Computed values

## amorphous mixed oxide of indium, gallium and zinc in the atomic proportions 3:2:1, In atom (bonded to 6 O; 3.22 Å from the defect) at an O vacancy holding one H (charge -1; as H on metal; the missing O was bonded to 2 In and 1 Ga; nearest metals Ga at 1.7 Å, In at 1.8 Å, In at 2.2 Å, Ga at 3.1 Å and Ga at 3.4 Å)
DFT (r2SCAN) results
remark: such values missed their lab check, which had only other elements; a learned potential made the glass; it may ionize in a larger cell; metals trap two of the electrons, and in HSE06 such forms are almost never as stable as charge +1
indium-115 quadrupolar coupling C_Q: -241 MHz
EFG asymmetry parameter η: 0.39

## amorphous In-Ga-O with In:Ga = 2:1, In atom (bonded to 6 O; 2.65 Å from the defect) at an O vacancy holding two H (charge +2; as one H on metal and a hydroxyl; the missing O was bonded to 1 In and 2 Ga; nearest metals Ga at 2.0 Å, Ga at 2.1 Å, In at 2.4 Å, In at 3.0 Å and Ga at 3.7 Å)
DFT (r2SCAN) results
remark: such values missed their lab check, which had only other elements; a learned potential made the glass
indium-115 quadrupolar coupling C_Q: 254 MHz
EFG asymmetry parameter η: 0.66